Computed values

r2SCAN predicts that cubic Ta4Mo3Ir in Im-3m, #229 has a volume per atom of 16 Å^3/atom.